crystal, space group, system, functional, summed spin population Σρ(Hf) [electrons], summed spin population Σρ(O) [electrons], summed spin population Σρ(Si) [electrons], summed spin population Σρ(W) [electrons]
monoclinic HfO2, P21/c, "Si on Hf's site next to W on Hf's site, charge +1, spin 1/2, about C1 symmetry", HSE06, 0.04, 0.21, 0.00, 0.75